Simulation summary

Crystal & Space group & System & Functional & Remark & Result \\
\hline
AuVS$_2$ & R$\bar{3}$m & at 20 GPa & r2SCAN & - & DOS within ~0.2 eV of E$_F$ 0.357 states/eV per atom; average Fermi velocity 4.262 10⁵ m/s \\
RhSBr & P3m1 & - & HSE06 & - & calculated smallest direct gap 2.350 eV \\
Ga$_2$PSb & Pmc2$_1$ & - & PET-MAD-S 1.6 (machine-learned potential) & - & average volume per atom 24.2 Å^3/atom \\
RhSnTe & P21/c & - & LDA & doubtful: the gap is so narrow that the bands may be crossed or inverted & calculated smallest direct gap 0.392 eV \\
Y$_2$TiMoCSi$_2$ & Cm & Cm atomic arrangement with 33% mixed pairs & MACE-MPA-0 (machine-learned potential) & - & E − E(Cm order, 100% unlike pairs) 17.89 meV per atom \\
MoAgCl$_6$ & R$\bar{3}$ & +1% uniaxial strain parallel to [1$\bar{1}$00] & r2SCAN & - & DOS within ~0.2 eV of E$_F$ 0.506 states/eV per atom; spin polarization around the Fermi energy 100 %; highest spin moment of any atom 0.883 μB; E$_{strain}$ 0.080 meV per atom; stress along the uniaxial loading direction (positive for tension) 0.199 GPa \\
VCr2InB4 & Pmmm & - & SevenNet-l3i5 (machine-learned potential) & - & Hill-averaged shear modulus G$_H$ 64.90 GPa; Young's modulus E in the Hill approximation 172.3 GPa; Poisson's ratio (Hill) 0.328; polycrystalline P-wave velocity 6.244 km/s; polycrystalline shear wave velocity 3.162 km/s; elastic Debye temperature θ$_D$ 489.7 K \\
C10H4Br2N4S4 & P21/c & at 3 GPa & rVV10 & without LO-TO splitting & highest Γ-point phonon frequency 3184 cm⁻¹ \\
RhCu$_2$Al$_4$ & Cmmm & - & PBEsol & without LO-TO splitting & highest Γ-point phonon frequency 377 cm⁻¹ \\
AuInGa4Se8 & P-42m & - & PET-OMAD-S (machine-learned potential) & - & lowest optical phonon frequency at Γ (imaginary shown as negative) 29.28 cm⁻¹ \\
V$_3$B$_2$ & P4/mbm & (001) biaxial strain, ε = -0.8% & LDA & - & DOS within ~0.2 eV of E$_F$ 0.354 states/eV per atom \\
MgZnSc$_4$Se$_8$ & F$\bar{4}$3m & - & mBJ & - & calculated smallest direct gap 1.440 eV \\